Calculated properties

Within r2SCAN+rVV10//rev-vdW-DF2, surface-bound CH₃O on the (0001) facet of ruthenium (1.02 nm² cell) is found to have an adlayer energy of formation normalized per adsorbate, 1.0 adsorbates per nm², reference gases CH₄, H₂O and H₂ of 0.32 eV, an adlayer energy of formation normalized per adsorbate, 2.0 adsorbates per nm², reference gases CH₄, H₂O and H₂ of 0.37 eV, an adlayer energy of formation normalized per adsorbate, 3.9 adsorbates per nm², reference gases CH₄, H₂O and H₂ of 0.45 eV, an adlayer energy of formation normalized per adsorbate, 5.9 adsorbates per nm², reference gases CH₄, H₂O and H₂ of 0.52 eV, an adlayer energy of formation normalized per adsorbate, 6.9 adsorbates per nm², reference gases CH₄, H₂O and H₂ of 0.54 eV and an adlayer energy of formation normalized per adsorbate, 7.9 adsorbates per nm², reference gases CH₄, H₂O and H₂ of 0.58 eV. an adlayer of atomic N on Mo(111) (1.2 nm² cell) was studied in RPBE//rev-vdW-DF2 (remark: the surface itself rearranges; at best metastable in rev-vdW-DF2), where its mean formation energy per adsorbate at 18.3 per nm², against N₂(g) equals -0.43 eV. an acac adlayer on Al/Rh-terminated RhAl(110) (1.77 nm² cell, acac: acetylacetonate) was studied in r2SCAN+rVV10//rev-vdW-DF2 (remark: not checked against measurements), where its adlayer energy of formation normalized per adsorbate, 4.0 adsorbates per nm², reference gases CH₄, H₂O and H₂ equals 5.05 eV and its adlayer energy of formation normalized per adsorbate, 4.5 adsorbates per nm², reference gases CH₄, H₂O and H₂ equals 5.18 eV. CHC-covered Si-terminated Mo₃Si(110) (1.35 nm² cell) was studied in RPBE//rev-vdW-DF2 (remark: not checked against measurements; the surface itself rearranges), where its E_form per adsorbate (mean, 7.4 nm⁻², reference states CH₄(g), H₂(g)) equals 3.70 eV, its E_form per adsorbate (mean, 8.1 nm⁻², reference states CH₄(g), H₂(g)) equals 3.82 eV, its E_form per adsorbate (mean, 8.9 nm⁻², reference states CH₄(g), H₂(g)) equals 3.94 eV and its E_form per adsorbate (mean, 11.8 nm⁻², reference states CH₄(g), H₂(g)) equals 4.17 eV. Within optB88-vdW//rev-vdW-DF2, F adlayer on the Rh(211) surface (1.07 nm² cell) (remark: the surface itself rearranges; may be far too high, as forms that rebuild the surface were set aside) is found to have a mean formation energy per adsorbate at 22.5 per nm², against F₂(g) of -2.04 eV. CHC-covered Al-terminated Al₃Ta(110) (1.4 nm² cell) was studied in RPBE//rev-vdW-DF2 (remark: not checked against measurements; the surface itself rearranges), where its E_form per adsorbate (mean, 2.9 nm⁻², reference states CH₄(g), H₂(g)) equals 3.78 eV, its E_form per adsorbate (mean, 4.3 nm⁻², reference states CH₄(g), H₂(g)) equals 3.77 eV and its E_form per adsorbate (mean, 7.2 nm⁻², reference states CH₄(g), H₂(g)) equals 3.90 eV. Within RPBE//rev-vdW-DF2, N-terminated ε-TaN(101̄1) covered with atomic tantalum (1.12 nm² cell) (remark: not checked against measurements; at best metastable in rev-vdW-DF2) is found to have an average formation energy per adsorbate at a coverage of 15.2 nm⁻², relative to bulk Ta of 0.63 eV and an average formation energy per adsorbate at a coverage of 16.1 nm⁻², relative to bulk Ta of 0.89 eV. Within RPBE//rev-vdW-DF2, SiH₃-covered Si-terminated MnP-type RhSi(011) (cell setting b < a < c) (1.58 nm² cell) (remark: not checked against measurements; at best metastable in rev-vdW-DF2) is found to have an E_form per adsorbate (mean, 0.6 nm⁻², reference states SiH₄(g), H₂(g)) of -0.59 eV, an E_form per adsorbate (mean, 8.2 nm⁻², reference states SiH₄(g), H₂(g)) of 0.00 eV and an E_form per adsorbate (mean, 8.8 nm⁻², reference states SiH₄(g), H₂(g)) of 0.08 eV. Cp/Ni(111) (1.32 nm² cell) was studied in rev-vdW-DF2 (remark: not checked against measurements; at best metastable in rev-vdW-DF2), where its E_form per adsorbate (mean, 3.8 nm⁻², reference states CH₄(g), H₂(g)) equals 5.01 eV. the CHC adlayer on the Ni/Si-terminated NiSi(010) surface (b < a < c) (1.16 nm² cell) was studied in rev-vdW-DF2 (remark: not checked against measurements; the surface itself rearranges; at best metastable in rev-vdW-DF2), where its E_form per adsorbate (mean, 11.3 nm⁻², reference states CH₄(g), H₂(g)) equals 3.67 eV. the SiCl adlayer on the Si/Ti-terminated C54-TiSi₂(131) surface (a < b < c) (1.11 nm² cell) was studied in rev-vdW-DF2 (remark: not checked against measurements), where its adlayer energy of formation normalized per adsorbate, 3.6 adsorbates per nm², reference gases SiH₄, HCl and H₂ equals -1.76 eV, its adlayer energy of formation normalized per adsorbate, 5.4 adsorbates per nm², reference gases SiH₄, HCl and H₂ equals -1.61 eV, its adlayer energy of formation normalized per adsorbate, 7.2 adsorbates per nm², reference gases SiH₄, HCl and H₂ equals -1.48 eV, its adlayer energy of formation normalized per adsorbate, 9.0 adsorbates per nm², reference gases SiH₄, HCl and H₂ equals -1.35 eV and its adlayer energy of formation normalized per adsorbate, 10.0 adsorbates per nm², reference gases SiH₄, HCl and H₂ equals -1.22 eV. a layer of adsorbed (CH₃)₃CN on Si-terminated hexagonal MoSi₂(101̄1) (1.07 nm² cell) was studied in rev-vdW-DF2 (remark: not checked against measurements), where its adlayer energy of formation normalized per adsorbate, 0.9 adsorbates per nm², reference gases CH₄, NH₃ and H₂ equals 1.69 eV, its adlayer energy of formation normalized per adsorbate, 1.9 adsorbates per nm², reference gases CH₄, NH₃ and H₂ equals 1.76 eV, its adlayer energy of formation normalized per adsorbate, 2.8 adsorbates per nm², reference gases CH₄, NH₃ and H₂ equals 1.93 eV and its adlayer energy of formation normalized per adsorbate, 3.7 adsorbates per nm², reference gases CH₄, NH₃ and H₂ equals 2.13 eV. adsorbed atomic silicon on Si-terminated Mo₅Si₃(110) (1.01 nm² cell) was studied in rev-vdW-DF2 (remark: not checked against measurements; at best metastable in rev-vdW-DF2; lies above a mixture of thinner and denser layers in rev-vdW-DF2), where its E_form per adsorbate (mean, 15.9 nm⁻², reference states SiH₄(g), H₂(g)) equals -0.11 eV. Within RPBE//rev-vdW-DF2, CN-covered Ru/Si-terminated RuSi(110) in the CsCl structure (0.97 nm² cell) (remark: not checked against measurements) is found to have an adlayer energy of formation normalized per adsorbate, 1.0 adsorbates per nm², reference gases CH₄, NH₃ and H₂ of 3.10 eV, an adlayer energy of formation normalized per adsorbate, 3.1 adsorbates per nm², reference gases CH₄, NH₃ and H₂ of 3.18 eV and an adlayer energy of formation normalized per adsorbate, 4.1 adsorbates per nm², reference gases CH₄, NH₃ and H₂ of 3.20 eV. an adlayer of MeCp on Al/Sc-terminated Al3Sc(111) (1.16 nm² cell) was studied in r2SCAN+rVV10//rev-vdW-DF2 (remark: not checked against measurements; a forced packing, past saturation), where its E_form per adsorbate (mean, 4.3 nm⁻², reference states CH₄(g), H₂(g)) equals 6.86 eV. bromine adatom layer on the aluminum-terminated Al₃Ti(110) surface (1.4 nm² cell) was studied in rev-vdW-DF2 (remark: not checked against measurements; the surface itself rearranges; at best metastable in rev-vdW-DF2; may be far too high, as forms that rebuild the surface were set aside), where its mean formation energy per adsorbate at 9.3 per nm², against Br₂(g) equals -1.71 eV. Within r2SCAN+rVV10//rev-vdW-DF2, B adlayer on the Co(0001) surface (0.85 nm² cell) (remark: not checked against measurements; its magnetic state may differ from rev-vdW-DF2's; may be far too high, as forms that rebuild the surface were set aside) is found to have an E_form per adsorbate (mean, 9.4 nm⁻², reference states BH₃(g), H₂(g)) of -1.07 eV. Within optB88-vdW//rev-vdW-DF2, an adlayer of OH on Al-terminated θ-CuAl2(001) (1.46 nm² cell) (remark: not checked against measurements; the surface itself rearranges) is found to have an E_form per adsorbate (mean, 10.9 nm⁻², reference states H₂O(g), H₂(g)) of -1.73 eV. an adlayer of CN on Ir(211) (1.09 nm² cell) was studied in optB88-vdW//rev-vdW-DF2, where its adlayer energy of formation normalized per adsorbate, 0.9 adsorbates per nm², reference gases CH₄, NH₃ and H₂ equals 1.66 eV, its adlayer energy of formation normalized per adsorbate, 2.7 adsorbates per nm², reference gases CH₄, NH₃ and H₂ equals 1.66 eV, its adlayer energy of formation normalized per adsorbate, 4.6 adsorbates per nm², reference gases CH₄, NH₃ and H₂ equals 1.92 eV, its adlayer energy of formation normalized per adsorbate, 5.5 adsorbates per nm², reference gases CH₄, NH₃ and H₂ equals 2.00 eV, its adlayer energy of formation normalized per adsorbate, 6.4 adsorbates per nm², reference gases CH₄, NH₃ and H₂ equals 2.08 eV and its adlayer energy of formation normalized per adsorbate, 8.2 adsorbates per nm², reference gases CH₄, NH₃ and H₂ equals 2.21 eV. an adlayer of EtCp on Si-terminated CoSi2(111) (1.12 nm² cell) was studied in RPBE//rev-vdW-DF2 (remark: not checked against measurements), where its E_form per adsorbate (mean, 0.9 nm⁻², reference states CH₄(g), H₂(g)) equals 8.43 eV, its E_form per adsorbate (mean, 1.8 nm⁻², reference states CH₄(g), H₂(g)) equals 8.63 eV, its E_form per adsorbate (mean, 2.7 nm⁻², reference states CH₄(g), H₂(g)) equals 8.73 eV and its E_form per adsorbate (mean, 3.6 nm⁻², reference states CH₄(g), H₂(g)) equals 8.90 eV. an adlayer of Cp on Si-terminated HfSi(210) (axes b < c < a) (2.14 nm² cell) was studied in rev-vdW-DF2 (remark: not checked against measurements; at best metastable in rev-vdW-DF2; a forced packing, past saturation; lies above a mixture of thinner and denser layers in rev-vdW-DF2), where its E_form per adsorbate (mean, 4.2 nm⁻², reference states CH₄(g), H₂(g)) equals 5.21 eV. W adatoms on W(110) (1.14 nm² cell) was studied in rev-vdW-DF2 (remark: not checked against measurements; a forced packing, past saturation), where its average formation energy per adsorbate at a coverage of 15.8 nm⁻², relative to bulk W equals 0.58 eV. atomic carbon adsorbed as a layer on Al/Ni-terminated NiAl(110) (0.94 nm² cell) was studied in optB88-vdW//rev-vdW-DF2 (remark: not checked against measurements; the surface itself rearranges; lies above a mixture of thinner and denser layers in rev-vdW-DF2), where its E_form per adsorbate (mean, 5.3 nm⁻², reference states CH₄(g), H₂(g)) equals 2.65 eV. Within r2SCAN+rVV10//rev-vdW-DF2, NH-covered Al/Ru-terminated RuAl(110) (1.01 nm² cell) (remark: not checked against measurements; the surface itself rearranges; the slab's lower magnetic state isn't used) is found to have an E_form per adsorbate (mean, 13.8 nm⁻², reference states NH₃(g), H₂(g)) of 0.01 eV and an E_form per adsorbate (mean, 15.8 nm⁻², reference states NH₃(g), H₂(g)) of 0.35 eV. the CH-covered Mo/N-terminated β-Mo₂N(001) surface (1.08 nm² cell) was studied in r2SCAN+rVV10//rev-vdW-DF2 (remark: not checked against measurements; the surface itself rearranges), where its E_form per adsorbate (mean, 6.5 nm⁻², reference states CH₄(g), H₂(g)) equals 0.92 eV, its E_form per adsorbate (mean, 7.4 nm⁻², reference states CH₄(g), H₂(g)) equals 1.11 eV, its E_form per adsorbate (mean, 11.1 nm⁻², reference states CH₄(g), H₂(g)) equals 1.58 eV and its E_form per adsorbate (mean, 13.0 nm⁻², reference states CH₄(g), H₂(g)) equals 1.78 eV. Within rev-vdW-DF2, Cl/IrSi(011), Si-terminated, axes b < a < c (1.57 nm² cell) (remark: not checked against measurements; the surface itself rearranges) is found to have a mean formation energy per adsorbate at 11.4 per nm², against Cl₂(g) of -1.47 eV. CH₃O-covered Si-terminated tetragonal WSi₂(112) (1.24 nm² cell) was studied in rev-vdW-DF2 (remark: not checked against measurements; the surface itself rearranges; may be far too high, as forms that rebuild the surface were set aside), where its adlayer energy of formation normalized per adsorbate, 11.3 adsorbates per nm², reference gases CH₄, H₂O and H₂ equals 0.40 eV. Within r2SCAN+rVV10//rev-vdW-DF2, an adlayer of CH3O on Si-terminated ZrSi2(021) (axes c < a < b) (0.92 nm² cell) (remark: not checked against measurements) is found to have an adlayer energy of formation normalized per adsorbate, 1.1 adsorbates per nm², reference gases CH₄, H₂O and H₂ of -0.50 eV and an adlayer energy of formation normalized per adsorbate, 3.3 adsorbates per nm², reference gases CH₄, H₂O and H₂ of -0.36 eV. Within RPBE//rev-vdW-DF2, atomic chlorine adsorbed as a layer on N/Ti-terminated TiN(100) (1.07 nm² cell) (remark: not checked against measurements; at best metastable in rev-vdW-DF2; a forced packing, past saturation) is found to have a mean formation energy per adsorbate at 12.1 per nm², against Cl₂(g) of -0.98 eV. Within rev-vdW-DF2, an adlayer of atomic O on Sc/Si-terminated ScSi(010) (axes c < a < b) (1.16 nm² cell) (remark: not checked against measurements; the surface itself rearranges; the program warned about an electronic state) is found to have a mean formation energy per adsorbate at 14.6 per nm², against O₂(g) of -4.27 eV. OH-covered Si-terminated NiSi₂(111) (1.15 nm² cell) was studied in RPBE//rev-vdW-DF2 (remark: not checked against measurements), where its E_form per adsorbate (mean, 0.9 nm⁻², reference states H₂O(g), H₂(g)) equals -0.86 eV, its E_form per adsorbate (mean, 3.5 nm⁻², reference states H₂O(g), H₂(g)) equals -0.86 eV, its E_form per adsorbate (mean, 5.2 nm⁻², reference states H₂O(g), H₂(g)) equals -0.80 eV and its E_form per adsorbate (mean, 7.8 nm⁻², reference states H₂O(g), H₂(g)) equals -0.75 eV. N(CH₃)₂-covered Si-terminated NbSi₂(101̄2) (1.53 nm² cell) was studied in r2SCAN+rVV10//rev-vdW-DF2 (remark: not checked against measurements; the surface itself rearranges; a forced packing, past saturation), where its adlayer energy of formation normalized per adsorbate, 6.5 adsorbates per nm², reference gases CH₄, NH₃ and H₂ equals 1.91 eV and its adlayer energy of formation normalized per adsorbate, 7.2 adsorbates per nm², reference gases CH₄, NH₃ and H₂ equals 2.36 eV.